When trigonal CoPt₂Hf₃Se₁₂ (space group P3̄1m) is calculated with r2SCAN+rVV10, the magnetic moment per atom is 0.0 Bohr magnetons per atom.